Calculated properties

| Crystal | Symmetry | Case | expt. | Method | Result |
|---|---|---|---|---|---|
| TiO(SO₄) | P2₁2₁2₁, no. 19 | - | TiO(SO4) (phase not stated): density 2.96 g/cm³ | r2SCAN | calculated density 2.88 g/cc; energy relative to competing phases -39 meV per atom; crystal binding energy relative to isolated atoms 5.34 eV/atom |
| ThRuSi₃ | I4mm, no. 107 | - | - | r2SCAN | volume 18 Å³ per atom |
| CaCuZnGe2 | I-4m2 | - | - | r2SCAN | ΔH_f -0.4 eV/atom |
| AgCuZrTe3 | C2/m | - | - | r2SCAN+rVV10 | ΔH_f -0.6 eV/atom |
| Co₆Ge₂Si | Amm2, no. 38 | - | - | r2SCAN | ΔH_f -0.1 eV/atom |
| Gd₂Co₇B₃ | P6/mmm, no. 191 | - | - | r2SCAN | calculated density 9.04 g/cc; energy relative to competing phases 38 meV per atom; crystal binding energy relative to isolated atoms 5.26 eV/atom; total DOS at the Fermi energy 0.47 per eV per atom |
| Sr₅Al₆O₁₄ | Cmc2₁, no. 36 | - | - | HSE06 | calculated E_g (direct) 5.75 eV; calculated E_g (with SOC) 5.72 eV; calculated density 3.93 g/cc; energy relative to competing phases 24 meV per atom |
| YSiTe₃ | P2₁/m, no. 11 | - | - | r2SCAN+rVV10 | energy cost of exfoliation per unit area (ΔE_exf) 19.6 meV Å⁻²; non-dispersion part of the exfoliation energy 4.83 meV Å⁻² |
| β-Si₃N₄ | - | C at the N position | - | the study of a defect (r2SCAN, along one configuration coordinate) | HR factor of the defect 8.9; room-temperature spectral width of the acceptor emission 0.663 eV |
| V₅O₁₂ | P2₁/c, no. 14 | - | - | r2SCAN+U | bulk modulus B_0 48 GPa |
| La3Al | Pm-3m | - | - | r2SCAN | ΔH_f -0.2 eV/atom |
| Ca₁₄CdZnO₁₆ | P4/mmm, no. 123 | - | - | HSE06 | calculated bandgap energy 4.5 eV |